Relaxed structures from a DFT study of SiH3SiHSiH3 adsorbed on Si-terminated MnP-type RhSi(011) (axes b < a < c) precovered with 12.6 Si per nm²

They can include metastable forms and reference structures, such as a clean host or a free molecule. Learned potentials proposed many of the starting structures, and made any amorphous part.

A slab (H7Rh48Si71), relaxed in rev-vdW-DF2 with the first 48 atoms held:
126
Lattice="13.2151 0 0 -5.5688 11.9845 0 0 0 27.5" pbc="T T F"
Si 12.645 1.027 6
Si 5.431 1.414 6
Si 7.949 4.023 6
Si 0.735 4.41 6
Si 3.253 7.019 6
Si 9.255 7.406 6
Si -1.443 10.016 6
Si 4.559 10.403 6
Rh 10.353 0.718 6.726
Rh 1.421 2.201 6.726
Rh 5.657 3.714 6.726
Rh 9.94 5.197 6.726
Rh 0.961 6.71 6.726
Rh 5.244 8.194 6.726
Rh -3.735 9.707 6.726
Rh 0.548 11.19 6.726
Rh 3.475 0.243 6.992
Rh 7.711 1.756 6.992
Rh -1.221 3.239 6.992
Rh 3.015 4.752 6.992
Rh 7.298 6.235 6.992
Rh -1.681 7.748 6.992
Rh 2.602 9.231 6.992
Rh 6.838 10.744 6.992
Si 3.701 2.543 7.718
Si 9.702 2.93 7.718
Si -0.995 5.539 7.718
Si 5.006 5.926 7.718
Si 7.524 8.535 7.718
Si 0.31 8.922 7.718
Si 2.828 11.531 7.718
Si -4.386 11.918 7.718
Si 0.161 2.173 8.795
Si 6.162 2.559 8.795
Si 8.68 5.169 8.795
Si 1.466 5.556 8.795
Si 3.984 8.165 8.795
Si -3.23 8.552 8.795
Si -0.712 11.161 8.795
Si 5.289 11.548 8.795
Rh 6.848 0.35 9.521
Rh 11.084 1.863 9.521
Rh 2.152 3.346 9.521
Rh 6.388 4.859 9.521
Rh -2.544 6.343 9.521
Rh 1.692 7.856 9.521
Rh 5.975 9.339 9.521
Rh -3.004 10.852 9.521
Rh 4.216 1.411 9.778
Rh 8.453 2.933 9.824
Rh -0.471 4.406 9.802
Rh 3.764 5.915 9.819
Rh 8.057 7.401 9.794
Rh -0.948 8.905 9.789
Rh 3.343 10.388 9.767
Rh 7.587 11.928 9.758
Si 9.104 0.704 10.529
Si 1.927 1.101 10.483
Si 10.455 4.093 10.489
Si -0.281 6.715 10.519
Si 5.806 7.052 10.503
Si 8.245 9.713 10.466
Si 1.073 10.064 10.477
Si 4.445 3.685 10.552
Si 4.745 9.385 11.546
Si 5.619 0.407 11.577
Si 11.616 0.8 11.568
Si 0.958 3.398 11.604
Si 9.451 6.379 11.633
Si 2.242 6.767 11.577
Si -2.491 9.705 11.584
Si 6.946 3.824 11.666
Rh 3.29 0.05 12.233
Rh 6.767 10.615 12.228
Rh 7.621 1.561 12.395
Rh -1.363 3.059 12.367
Rh 7.163 6.125 12.447
Rh -1.761 7.55 12.42
Rh 2.487 9.095 12.366
Rh 2.926 4.558 12.45
Rh 8.742 8.563 12.543
Rh -0.227 10.08 12.458
Rh 0.684 1.124 12.619
Rh 9.211 4.071 12.562
Rh 0.281 5.568 12.597
Rh 4.489 7.068 12.552
Rh 4.102 11.552 12.634
Rh 4.981 2.592 12.679
Si 1.713 11.291 13.246
Si 2.664 2.301 13.335
Si -2.039 5.329 13.342
Si 0.555 7.939 13.315
Si 6.393 8.411 13.266
Si -4.159 10.861 13.269
Si 9.983 1.832 13.359
Si 5.229 4.864 13.356
Si -0.517 2.229 14.406
Si 1.908 5.523 14.404
Si 5.599 10.437 14.389
Si 6.557 1.438 14.544
Si 3.072 7.709 14.479
Si -1.938 11.324 14.568
Si 3.259 10.072 14.74
Si 7.372 11.91 14.846
Si 9.042 4.915 14.857
Si 7.636 6.823 14.867
Si -1.975 7.769 14.887
Si 4.185 1.578 15.034
Si 8.579 2.616 15.041
Si -0.185 4.503 14.97
Si 5.22 6.51 15.028
Si 9.08 8.653 15.013
Si -0.345 9.574 15.017
Si 1.397 11.176 15.8
Si -2.105 5.603 15.908
Si -3.963 10.835 15.872
H 3.468 4.186 16.503
Si 3.962 2.851 17.008
H 6.839 4.151 17.372
H 0.982 1.874 17.539
Si 5.968 3.23 18.169
Si 2.238 1.984 18.345
H 6.695 1.943 18.389
H 2.596 0.638 18.882
H 1.993 2.913 19.49
H 5.69 3.867 19.492

A slab (H7Rh48Si71), relaxed in rev-vdW-DF2 with the first 48 atoms held:
126
Lattice="13.2151 0 0 -5.5688 11.9845 0 0 0 27.5" pbc="T T F"
Si 12.645 1.027 6
Si 5.431 1.414 6
Si 7.949 4.023 6
Si 0.735 4.41 6
Si 3.253 7.019 6
Si 9.255 7.406 6
Si -1.443 10.016 6
Si 4.559 10.403 6
Rh 10.353 0.718 6.726
Rh 1.421 2.201 6.726
Rh 5.657 3.714 6.726
Rh 9.94 5.197 6.726
Rh 0.961 6.71 6.726
Rh 5.244 8.194 6.726
Rh -3.735 9.707 6.726
Rh 0.548 11.19 6.726
Rh 3.475 0.243 6.992
Rh 7.711 1.756 6.992
Rh -1.221 3.239 6.992
Rh 3.015 4.752 6.992
Rh 7.298 6.235 6.992
Rh -1.681 7.748 6.992
Rh 2.602 9.231 6.992
Rh 6.838 10.744 6.992
Si 3.701 2.543 7.718
Si 9.702 2.93 7.718
Si -0.995 5.539 7.718
Si 5.006 5.926 7.718
Si 7.524 8.535 7.718
Si 0.31 8.922 7.718
Si 2.828 11.531 7.718
Si -4.386 11.918 7.718
Si 0.161 2.173 8.795
Si 6.162 2.559 8.795
Si 8.68 5.169 8.795
Si 1.466 5.556 8.795
Si 3.984 8.165 8.795
Si -3.23 8.552 8.795
Si -0.712 11.161 8.795
Si 5.289 11.548 8.795
Rh 6.848 0.35 9.521
Rh 11.084 1.863 9.521
Rh 2.152 3.346 9.521
Rh 6.388 4.859 9.521
Rh -2.544 6.343 9.521
Rh 1.692 7.856 9.521
Rh 5.975 9.339 9.521
Rh -3.004 10.852 9.521
Rh 4.216 1.411 9.778
Rh 8.453 2.933 9.824
Rh -0.471 4.406 9.802
Rh 3.764 5.915 9.819
Rh 8.056 7.401 9.794
Rh -0.948 8.905 9.788
Rh 3.343 10.388 9.767
Rh 7.587 11.928 9.758
Si 9.104 0.704 10.529
Si 1.927 1.102 10.482
Si 10.455 4.093 10.489
Si -0.281 6.715 10.52
Si 5.806 7.052 10.504
Si 8.245 9.713 10.466
Si 1.073 10.064 10.477
Si 4.445 3.685 10.552
Si 4.746 9.385 11.546
Si 5.619 0.407 11.577
Si 11.616 0.801 11.569
Si 0.958 3.399 11.604
Si 9.451 6.379 11.633
Si 2.242 6.767 11.577
Si -2.491 9.705 11.583
Si 6.946 3.824 11.666
Rh 3.29 0.05 12.231
Rh 6.767 10.616 12.229
Rh 7.621 1.561 12.395
Rh -1.363 3.059 12.367
Rh 7.163 6.126 12.449
Rh -1.761 7.55 12.42
Rh 2.487 9.095 12.365
Rh 2.925 4.558 12.451
Rh 8.742 8.563 12.543
Rh -0.227 10.08 12.458
Rh 0.684 1.124 12.616
Rh 9.211 4.071 12.561
Rh 0.282 5.568 12.597
Rh 4.489 7.068 12.552
Rh 4.102 11.551 12.634
Rh 4.981 2.592 12.679
Si 1.713 11.291 13.245
Si 2.663 2.3 13.335
Si -2.039 5.328 13.342
Si 0.555 7.939 13.315
Si 6.393 8.411 13.267
Si -4.159 10.861 13.268
Si 9.982 1.833 13.358
Si 5.229 4.864 13.356
Si -0.511 2.229 14.405
Si 1.91 5.524 14.404
Si 5.6 10.436 14.389
Si 6.558 1.437 14.544
Si 3.072 7.71 14.479
Si -1.937 11.323 14.566
Si 3.258 10.073 14.739
Si 7.371 11.91 14.845
Si 9.042 4.913 14.857
Si 7.635 6.82 14.872
Si -1.976 7.768 14.886
Si 4.185 1.577 15.033
Si 8.582 2.613 15.045
Si -0.185 4.504 14.97
Si 5.218 6.511 15.028
Si 9.079 8.651 15.013
Si -0.345 9.573 15.018
Si 1.397 11.175 15.801
Si -2.107 5.601 15.908
Si -3.963 10.834 15.87
H 3.469 4.182 16.512
Si 3.963 2.845 17.011
H 6.838 4.148 17.366
H 0.99 1.853 17.55
Si 5.978 3.215 18.16
Si 2.25 1.961 18.35
H 6.711 1.928 18.355
H 2.619 0.612 18.87
H 2.006 2.877 19.506
H 5.71 3.832 19.496

A slab (H7Rh48Si71), relaxed in rev-vdW-DF2 with the first 48 atoms held:
126
Lattice="13.2151 0 0 -5.5688 11.9845 0 0 0 27.5" pbc="T T F"
Si 12.645 1.027 6
Si 5.431 1.414 6
Si 7.949 4.023 6
Si 0.735 4.41 6
Si 3.253 7.019 6
Si 9.255 7.406 6
Si -1.443 10.016 6
Si 4.559 10.403 6
Rh 10.353 0.718 6.726
Rh 1.421 2.201 6.726
Rh 5.657 3.714 6.726
Rh 9.94 5.197 6.726
Rh 0.961 6.71 6.726
Rh 5.244 8.194 6.726
Rh -3.735 9.707 6.726
Rh 0.548 11.19 6.726
Rh 3.475 0.243 6.992
Rh 7.711 1.756 6.992
Rh -1.221 3.239 6.992
Rh 3.015 4.752 6.992
Rh 7.298 6.235 6.992
Rh -1.681 7.748 6.992
Rh 2.602 9.231 6.992
Rh 6.838 10.744 6.992
Si 3.701 2.543 7.718
Si 9.702 2.93 7.718
Si -0.995 5.539 7.718
Si 5.006 5.926 7.718
Si 7.524 8.535 7.718
Si 0.31 8.922 7.718
Si 2.828 11.531 7.718
Si -4.386 11.918 7.718
Si 0.161 2.173 8.795
Si 6.162 2.559 8.795
Si 8.68 5.169 8.795
Si 1.466 5.556 8.795
Si 3.984 8.165 8.795
Si -3.23 8.552 8.795
Si -0.712 11.161 8.795
Si 5.289 11.548 8.795
Rh 6.848 0.35 9.521
Rh 11.084 1.863 9.521
Rh 2.152 3.346 9.521
Rh 6.388 4.859 9.521
Rh -2.544 6.343 9.521
Rh 1.692 7.856 9.521
Rh 5.975 9.339 9.521
Rh -3.004 10.852 9.521
Rh 4.215 1.411 9.774
Rh 8.453 2.933 9.822
Rh -0.471 4.407 9.802
Rh 3.763 5.914 9.817
Rh 8.056 7.401 9.794
Rh -0.948 8.904 9.789
Rh 3.342 10.387 9.767
Rh 7.586 11.927 9.756
Si 9.104 0.703 10.528
Si 1.925 1.104 10.482
Si 10.454 4.093 10.488
Si -0.28 6.714 10.522
Si 5.805 7.052 10.504
Si 8.245 9.712 10.465
Si 1.071 10.065 10.478
Si 4.445 3.684 10.552
Si 4.746 9.383 11.546
Si 5.617 0.407 11.574
Si 11.617 0.799 11.568
Si 0.958 3.397 11.607
Si 9.449 6.378 11.633
Si 2.242 6.764 11.577
Si -2.491 9.702 11.581
Si 6.947 3.825 11.666
Rh 3.288 0.054 12.219
Rh 6.768 10.615 12.227
Rh 7.62 1.56 12.388
Rh -1.365 3.059 12.358
Rh 2.926 4.553 12.449
Rh -1.762 7.547 12.418
Rh 2.486 9.095 12.36
Rh 7.164 6.126 12.451
Rh 4.488 7.067 12.55
Rh 8.743 8.563 12.541
Rh -0.23 10.082 12.462
Rh 0.685 1.125 12.621
Rh 9.21 4.07 12.563
Rh 0.284 5.569 12.603
Rh 4.103 11.552 12.635
Rh 4.982 2.591 12.679
Si 1.715 11.29 13.242
Si -2.041 5.327 13.34
Si 0.559 7.937 13.318
Si 6.394 8.409 13.266
Si -4.155 10.861 13.265
Si 9.982 1.833 13.363
Si 2.669 2.297 13.35
Si 5.227 4.863 13.355
Si -0.532 2.223 14.403
Si 1.918 5.505 14.415
Si 5.604 10.433 14.388
Si 6.553 1.433 14.533
Si 3.067 7.705 14.475
Si -1.917 11.294 14.537
Si 3.261 10.069 14.736
Si 7.379 11.906 14.844
Si 9.031 4.909 14.859
Si 7.623 6.817 14.877
Si -1.991 7.757 14.885
Si 4.181 1.541 15.041
Si 8.569 2.61 15.046
Si -0.194 4.496 14.959
Si 5.207 6.501 15.03
Si 9.068 8.648 15.015
Si -0.337 9.539 15.022
Si 1.396 11.168 15.792
Si -2.113 5.591 15.904
Si -3.948 10.832 15.866
H 4.236 4.082 16.813
H 0.935 2.266 17.139
Si 4.12 2.617 17.142
H 7.199 2.279 17.967
Si 2.033 2.243 18.156
Si 5.867 2.014 18.591
H 2.026 0.915 18.838
H 5.757 0.566 18.934
H 1.766 3.309 19.171
H 5.761 2.815 19.85

A slab (H7Rh48Si71), relaxed in rev-vdW-DF2 with the first 48 atoms held:
126
Lattice="13.2151 0 0 -5.5688 11.9845 0 0 0 27.5" pbc="T T F"
Si 12.645 1.027 6
Si 5.431 1.414 6
Si 7.949 4.023 6
Si 0.735 4.41 6
Si 3.253 7.019 6
Si 9.255 7.406 6
Si -1.443 10.016 6
Si 4.559 10.403 6
Rh 10.353 0.718 6.726
Rh 1.421 2.201 6.726
Rh 5.657 3.714 6.726
Rh 9.94 5.197 6.726
Rh 0.961 6.71 6.726
Rh 5.244 8.194 6.726
Rh -3.735 9.707 6.726
Rh 0.548 11.19 6.726
Rh 3.475 0.243 6.992
Rh 7.711 1.756 6.992
Rh -1.221 3.239 6.992
Rh 3.015 4.752 6.992
Rh 7.298 6.235 6.992
Rh -1.681 7.748 6.992
Rh 2.602 9.231 6.992
Rh 6.838 10.744 6.992
Si 3.701 2.543 7.718
Si 9.702 2.93 7.718
Si -0.995 5.539 7.718
Si 5.006 5.926 7.718
Si 7.524 8.535 7.718
Si 0.31 8.922 7.718
Si 2.828 11.531 7.718
Si -4.386 11.918 7.718
Si 0.161 2.173 8.795
Si 6.162 2.559 8.795
Si 8.68 5.169 8.795
Si 1.466 5.556 8.795
Si 3.984 8.165 8.795
Si -3.23 8.552 8.795
Si -0.712 11.161 8.795
Si 5.289 11.548 8.795
Rh 6.848 0.35 9.521
Rh 11.084 1.863 9.521
Rh 2.152 3.346 9.521
Rh 6.388 4.859 9.521
Rh -2.544 6.343 9.521
Rh 1.692 7.856 9.521
Rh 5.975 9.339 9.521
Rh -3.004 10.852 9.521
Rh 4.215 1.411 9.774
Rh 8.453 2.933 9.822
Rh -0.471 4.407 9.802
Rh 3.764 5.914 9.817
Rh 8.056 7.401 9.794
Rh -0.948 8.904 9.789
Rh 3.343 10.387 9.767
Rh 7.586 11.927 9.756
Si 9.105 0.703 10.528
Si 1.925 1.104 10.482
Si 10.454 4.093 10.489
Si -0.28 6.713 10.523
Si 5.805 7.052 10.504
Si 8.245 9.712 10.465
Si 1.071 10.065 10.477
Si 4.445 3.684 10.552
Si 4.746 9.383 11.546
Si 5.617 0.407 11.574
Si 11.617 0.799 11.568
Si 0.959 3.397 11.607
Si 9.449 6.378 11.633
Si 2.242 6.764 11.577
Si -2.491 9.702 11.581
Si 6.947 3.825 11.666
Rh 3.288 0.054 12.219
Rh 6.768 10.615 12.228
Rh 7.62 1.56 12.387
Rh -1.365 3.059 12.359
Rh 2.926 4.553 12.449
Rh -1.762 7.547 12.418
Rh 2.486 9.095 12.36
Rh 7.164 6.126 12.452
Rh 4.488 7.067 12.55
Rh 8.743 8.563 12.541
Rh -0.23 10.082 12.462
Rh 0.686 1.125 12.62
Rh 9.21 4.07 12.563
Rh 0.284 5.569 12.604
Rh 4.104 11.552 12.635
Rh 4.982 2.59 12.68
Si 1.715 11.29 13.241
Si -2.041 5.327 13.341
Si 0.559 7.937 13.318
Si 6.394 8.409 13.266
Si -4.155 10.861 13.265
Si 9.982 1.833 13.363
Si 2.669 2.296 13.351
Si 5.227 4.863 13.355
Si -0.531 2.223 14.403
Si 1.918 5.505 14.415
Si 5.604 10.432 14.389
Si 6.552 1.433 14.531
Si 3.068 7.706 14.475
Si -1.917 11.294 14.537
Si 3.261 10.069 14.736
Si 7.379 11.905 14.843
Si 9.031 4.91 14.859
Si 7.623 6.817 14.878
Si -1.99 7.757 14.885
Si 4.181 1.541 15.043
Si 8.569 2.61 15.045
Si -0.193 4.496 14.96
Si 5.207 6.502 15.031
Si 9.068 8.648 15.014
Si -0.337 9.539 15.022
Si 1.396 11.169 15.792
Si -2.113 5.591 15.904
Si -3.948 10.832 15.865
H 4.232 4.08 16.819
Si 4.128 2.614 17.145
H 0.943 2.265 17.176
H 7.216 2.279 17.948
Si 2.054 2.219 18.178
Si 5.888 2.019 18.584
H 2.058 0.875 18.829
H 5.778 0.574 18.937
H 1.8 3.26 19.221
H 5.792 2.829 19.838

A slab (H7Rh48Si71), relaxed in rev-vdW-DF2 with the first 48 atoms held:
126
Lattice="13.2151 0 0 -5.5688 11.9845 0 0 0 27.5" pbc="T T F"
Si 12.645 1.027 6
Si 5.431 1.414 6
Si 7.949 4.023 6
Si 0.735 4.41 6
Si 3.253 7.019 6
Si 9.255 7.406 6
Si -1.443 10.016 6
Si 4.559 10.403 6
Rh 10.353 0.718 6.726
Rh 1.421 2.201 6.726
Rh 5.657 3.714 6.726
Rh 9.94 5.197 6.726
Rh 0.961 6.71 6.726
Rh 5.244 8.194 6.726
Rh -3.735 9.707 6.726
Rh 0.548 11.19 6.726
Rh 3.475 0.243 6.992
Rh 7.711 1.756 6.992
Rh -1.221 3.239 6.992
Rh 3.015 4.752 6.992
Rh 7.298 6.235 6.992
Rh -1.681 7.748 6.992
Rh 2.602 9.231 6.992
Rh 6.838 10.744 6.992
Si 3.701 2.543 7.718
Si 9.702 2.93 7.718
Si -0.995 5.539 7.718
Si 5.006 5.926 7.718
Si 7.524 8.535 7.718
Si 0.31 8.922 7.718
Si 2.828 11.531 7.718
Si -4.386 11.918 7.718
Si 0.161 2.173 8.795
Si 6.162 2.559 8.795
Si 8.68 5.169 8.795
Si 1.466 5.556 8.795
Si 3.984 8.165 8.795
Si -3.23 8.552 8.795
Si -0.712 11.161 8.795
Si 5.289 11.548 8.795
Rh 6.848 0.35 9.521
Rh 11.084 1.863 9.521
Rh 2.152 3.346 9.521
Rh 6.388 4.859 9.521
Rh -2.544 6.343 9.521
Rh 1.692 7.856 9.521
Rh 5.975 9.339 9.521
Rh -3.004 10.852 9.521
Rh 4.215 1.411 9.774
Rh 8.453 2.934 9.822
Rh -0.471 4.407 9.802
Rh 3.764 5.914 9.817
Rh 8.056 7.401 9.794
Rh -0.948 8.904 9.789
Rh 3.342 10.387 9.767
Rh 7.586 11.927 9.756
Si 9.105 0.703 10.527
Si 1.924 1.104 10.482
Si 10.454 4.093 10.489
Si -0.28 6.713 10.522
Si 5.805 7.052 10.504
Si 8.245 9.712 10.465
Si 1.071 10.065 10.478
Si 4.445 3.684 10.553
Si 4.745 9.383 11.546
Si 5.617 0.406 11.574
Si 11.617 0.799 11.568
Si 0.959 3.397 11.608
Si 9.449 6.378 11.633
Si 2.242 6.764 11.577
Si -2.492 9.702 11.582
Si 6.947 3.825 11.666
Rh 3.288 0.054 12.219
Rh 6.767 10.614 12.225
Rh 7.621 1.56 12.387
Rh -1.365 3.059 12.359
Rh 2.926 4.553 12.449
Rh -1.762 7.547 12.418
Rh 2.486 9.095 12.36
Rh 7.163 6.126 12.452
Rh 4.488 7.067 12.55
Rh 8.742 8.563 12.541
Rh -0.23 10.082 12.462
Rh 0.685 1.125 12.622
Rh 9.21 4.07 12.563
Rh 0.284 5.57 12.603
Rh 4.104 11.552 12.634
Rh 4.982 2.591 12.679
Si 1.715 11.29 13.241
Si -2.041 5.327 13.34
Si 0.558 7.937 13.318
Si 6.394 8.409 13.266
Si -4.156 10.861 13.265
Si 9.981 1.833 13.363
Si 2.669 2.296 13.351
Si 5.227 4.863 13.356
Si -0.532 2.223 14.404
Si 1.918 5.506 14.416
Si 5.605 10.434 14.387
Si 6.553 1.433 14.531
Si 3.068 7.706 14.475
Si -1.916 11.294 14.536
Si 3.262 10.07 14.736
Si 7.38 11.907 14.845
Si 9.031 4.91 14.859
Si 7.624 6.817 14.877
Si -1.99 7.757 14.885
Si 4.18 1.54 15.043
Si 8.569 2.611 15.046
Si -0.193 4.497 14.96
Si 5.207 6.502 15.031
Si 9.069 8.648 15.014
Si -0.337 9.539 15.023
Si 1.396 11.17 15.792
Si -2.113 5.592 15.905
Si -3.947 10.832 15.866
H 4.262 4.073 16.828
Si 4.136 2.607 17.148
H 0.952 2.291 17.154
H 7.215 2.255 17.971
Si 2.051 2.241 18.169
Si 5.882 1.983 18.59
H 2.033 0.901 18.827
H 5.77 0.531 18.915
H 1.796 3.292 19.202
H 5.772 2.77 19.858
